LiTlCl4 in C2/m, neutral Li interstitial, 36-atom cell, from the pure elements
functional: DFT-LDA
remark: doubtful: it includes the strain energy of another functional's geometry
formation energy E_f: -2.59 eV

Sc3ZrO6 in P2_1/m, No. 11, neutral O vacancy (VO) (site 4 of 6), cell size N_atoms = 40
functional: HSE06 hybrid DFT
remark: doubtful: the k-points may have missed a band edge, or a crossing of bands
density of states N(E) averaged over approximately E_F ± 0.4 eV: 0.047 states/eV per atom

SrB2PbO6 in R-3, No. 148, neutral O vacancy (VO), 40 atoms per supercell, pure elements as reference
functional: DFT (PBEsol)
formation energy E_f: 3.13 eV

HfZr3Pd4Ge4 in Cm, No. 8
functional: HSE06 hybrid DFT
remark: doubtful: it includes the strain energy of another functional's geometry
enthalpy of formation: -0.97 eV/atom

InAl3Ga2PAs5 in Cm, No. 8
functional: r2SCAN meta-GGA
theoretical density: 4.405 g/cm3
average nearest-neighbor distance ⟨d_NN⟩: 2.439 Å
cell length a: 17.59 Å
unit cell dimension b: 4.042 Å
unit-cell parameter c: 8.074 Å
lattice angle β of the conventional cell: 103.3 °

Li2ZnGeO4 in Pmn2_1, No. 31, (110) surface, film thickness 8.2 Å
functional: HISS
remark: doubtful: it includes the strain energy of another functional's geometry
specific surface energy: 0.77 J m⁻²

Mg2AuAg in Fm-3m, No. 225, substitutional Li on the Mg site (LiMg), site fraction 1/16
functional: SevenNet-l3i5 (machine-learned potential)
substitution energy E_sub: 0.00 eV

In5Ga3TeSe7 in P3m1, Al substituting for In (site 5 of 5), 1 in 15
functional: HSE06+D3(BJ)
calculated largest gap near E_F: 0.640 eV
calculated E_gap (HOMO-LUMO): 0.640 eV